ordered Al$_{0.5}$In$_{0.5}$P$_{0.25}$As$_{0.25}$Sb$_{0.5}$ [#8] by HISS => computed band gap 0.80 eV
Mg$_{2}$ZnTe$_{3}$ [#193] by HSE => computed band gap 1.51 eV
AlTaO4 [Cmmm] by rMGGAC => computed band gap 2.47 eV
NbCo$_{5}$ [#65], on the lattice of NbIr5 by HSE12s => computed band gap 0.00 eV
Te$_{2}$As$_{2}$Se [#166] by r²SCANh => computed band gap 0.96 eV; vs measured: Te2As2Se (amorphous): optical gap = 0.83 eV (298 K, photon energy where absorption coefficient is about 8 cm-1, optical transmission)
Ba$_{3}$Cu$_{2}$O$_{5}$ [#71] by PBEsol+D3(BJ) => computed band gap 0.00 eV
In$_{2}$CO [#122] by SOGGA => computed band gap 0.00 eV
Cs$_{2}$Cd$_{2}$SnTe$_{4}$ [#12] by GGA-PBEsol => computed band gap 0.90 eV
SrGa$_{4}$ [#139] by HSE => computed band gap 0.00 eV
Ba$_{2}$LiCu [#123] by r²SCAN => computed band gap 0.00 eV
Heusler HfPd$_{2}$Sn, on the lattice of TiPd2Sn by HSE => computed band gap 0.00 eV
CaLaRu$_{2}$Sn$_{2}$ [#99], +3% biaxial strain in the (001) plane by HSE12s => computed band gap 0.00 eV